Q: What does r2SCAN meta-GGA give for the (210) surface plane of B2 TiFe (spin-unpolarized)?
A: The E_surf is 3.2 J m⁻².

Q: What does r2SCAN meta-GGA give for the (100) surface plane of cubic barium tin oxide?
A: The E_surf is 1.2 J m⁻².

Q: What does r2SCAN meta-GGA give for the (10-11) surface plane of BiTiRuO6 (P312)?
A: The E_surf is 0.8 J m⁻².

Task: estimate the r2SCAN meta-GGA result for the (010) surface of Sc5Pd4Pt5ZnSn4 (Imm2).
Answer: E_surf 1.1 J m⁻²

Task: estimate the r2SCAN meta-GGA result for the (001) surface plane of BaMgCdTe3 (Cmcm) (remark: may be polar).
Answer: E_surf 0.5 J m⁻²

Task: estimate the r2SCAN meta-GGA result for the (110) surface of HfSn2O6 (P42/mnm).
Answer: E_surf 1.3 J m⁻²

Task: estimate the r2SCAN meta-GGA result for the (01-11) surface of V2W (P-3m1).
Answer: E_surf 2.9 J m⁻²

Q: What does r2SCAN meta-GGA give for the (010) surface plane of Ni7In2GaN2 (Amm2) (spin-unpolarized)?
A: The E_surf is 1.2 J m⁻².

Q: What does r2SCAN+rVV10 give for the (001) surface plane of Sb(BF4)F4 (Cmcm)?
A: The E_surf is 0.1 J m⁻².

Task: estimate the r2SCAN+rVV10 result for the (100) surface plane of cristobalite-like germanium(IV) selenide (I-42d).
Answer: E_surf 0.5 J m⁻²

Q: What does r2SCAN+rVV10 give for the (110) surface plane of ordered MgSn0.5Si0.5N2 (Pc) (remark: may be polar)?
A: The E_surf is 2.2 J m⁻².

Q: What does r2SCAN meta-GGA give for the (01-15) surface of Ta7Fe6 (R-3m)?
A: The E_surf is 3.0 J m⁻².

Task: estimate the r2SCAN+rVV10 result for the (3-1-24) surface plane of Li6Bi7Te14 (R-3).
Answer: E_surf 0.4 J m⁻²

Task: estimate the r2SCAN meta-GGA result for the (110) surface plane of Ag23S8Br8Cl (Pm) (remark: perhaps lowered by a distortion).
Answer: E_surf 0.2 J m⁻²

Task: estimate the r2SCAN meta-GGA result for the (010) surface of Sc2ZrGe3 (Cmcm).
Answer: E_surf 1.2 J m⁻²

Q: What does r2SCAN meta-GGA give for the (001) surface plane of KCu2Si2 (I4/mmm)?
A: The E_surf is 0.5 J m⁻².

Q: What does r2SCAN+rVV10 give for the (102) surface plane of C3F4 (Pbcn)?
A: The E_surf is 0.1 J m⁻².

Task: estimate the r2SCAN+rVV10 result for the (001) surface plane of β-tetraphosphorus trisulfide diiodide.
Answer: E_surf 0.2 J m⁻²

Q: What does r2SCAN+U+rVV10 give for the (01-15) surface plane of CuNiF6 (R-3)?
A: The E_surf is 1.0 J m⁻².

Task: estimate the r2SCAN meta-GGA result for the (111) surface plane of TaNiPd2 (I4/mmm) (spin-unpolarized).
Answer: E_surf 2.4 J m⁻²

Task: estimate the r2SCAN meta-GGA result for the (0001) surface plane of LuAgS2 (R-3m).
Answer: E_surf 0.4 J m⁻²

Q: What does r2SCAN meta-GGA give for the (112) surface plane of CaIr2SiAs (P4/nmm)?
A: The E_surf is 1.0 J m⁻².

Q: What does r2SCAN meta-GGA give for the (210) surface of NaCa12Sn4SbTe18 (P4mm)?
A: The E_surf is 0.4 J m⁻².

Q: What does r2SCAN meta-GGA give for the (10-11) surface plane of ScHfRe3Al (P63mc)?
A: The E_surf is 2.7 J m⁻².

Task: estimate the r2SCAN meta-GGA result for the (211) surface plane of Li4Sc3Zr7Ir8Cu3Sn6Sb4 (Pm) (remark: may be polar).
Answer: E_surf 1.7 J m⁻²

Task: estimate the r2SCAN+rVV10 result for the (20-25) surface plane of AgAu3Bi2 (R-3m).
Answer: E_surf 1.0 J m⁻²

Task: estimate the r2SCAN meta-GGA result for the (11-21) surface plane of HfNi2Zn3 (P6/mmm) (spin-unpolarized).
Answer: E_surf 1.8 J m⁻²

Task: estimate the r2SCAN meta-GGA result for the (0001) surface of IrBe3 (P63/mmc).
Answer: E_surf 1.7 J m⁻²

Q: What does r2SCAN meta-GGA give for the (331) surface plane of AuCu3-type GdSn3?
A: The E_surf is 0.6 J m⁻².

Q: What does r2SCAN+rVV10 give for the (310) surface plane of ordered Mg0.9375Zn0.0625O (Im-3m)?
A: The E_surf is 1.8 J m⁻².

Task: estimate the r2SCAN meta-GGA result for the (10-11) surface plane of YHgHf2N2 (P63/mmc).
Answer: E_surf 1.7 J m⁻²

Q: What does r2SCAN meta-GGA give for the (20-21) surface plane of TaMoN2 (P3m1)?
A: The E_surf is 2.6 J m⁻².